Simulation summary

Calculations on the (100) Ag2GeS2Te surface in Imm2 (8.3-Å-thick slab) with optB88-vdW yield an electron affinity (EA) of 4.41 eV. Calculations on the (010) CsAsH surface in C2/m (14.1-Å-thick slab) with PBEsol yield an electron affinity (EA) of 2.32 eV. Calculations on the (100) SnAu2SrS4 surface in I222 (6.5-Å-thick slab) with r2SCAN yield an electron affinity (EA) of 3.53 eV. Calculations on the (11-20) Mg2SrF6 surface in P-31m (5.2-Å-thick slab) with PBEsol yield an electron affinity (EA) of 2.08 eV. With rev-vdW-DF2, we obtain for a nanosheet of PtSn2S4Se2 in Cm (1L) (remark: doubtful) an electron affinity (EA) of 5.10 eV. With PBEsol, we obtain for the (010) CaSr2P4 surface in Fdd2 (8.6-Å-thick slab) an electron affinity (EA) of 2.23 eV. With HSE12, we obtain for the (010) AlIn2As2Sb surface in Cm (4.3-Å-thick slab) an electron affinity (EA) of 3.30 eV. With LDA+U, we obtain for a sheet of UNI in P4/nmm (1 layer) an electron affinity (EA) of 4.17 eV. Calculations on the (010) RbCl2F surface in Cm (4.6-Å-thick slab) with r2SCAN yield an electron affinity (EA) of 3.42 eV. With r2SCAN, we obtain for the (110) surface of Ba2YOsO6 in Fm-3m (5.9 Å film) (remark: not the ground state) an electron affinity (EA) of 2.66 eV. With r2SCAN+D3(BJ), we obtain for the (010) ZnCdMgSe3 surface in Imm2 (8.3-Å-thick slab) an electron affinity (EA) of 3.75 eV. With r2SCAN+D3(BJ), we obtain for a sheet of Sc2STe2 in Cm (1 layer) (remark: doubtful) an electron affinity (EA) of 4.94 eV. Calculations on the (110) HgRbF2Br surface in P21/m (15.6-Å-thick slab) with PBEsol yield an electron affinity (EA) of 4.31 eV. Calculations on a nanosheet of BiScSb2Se6 in Cm (layer count 2) with rVV10 (remark: doubtful) yield an electron affinity (EA) of 4.64 eV. Calculations on a sheet of GeSb2Se4 in R3m (1 layer) with LAK (remark: doubtful) yield an electron affinity (EA) of 5.17 eV. Calculations on the (10-11) surface of Ce2N2Se in P-3m1 (9.1 Å film) with r2SCAN yield an electron affinity (EA) of 1.67 eV.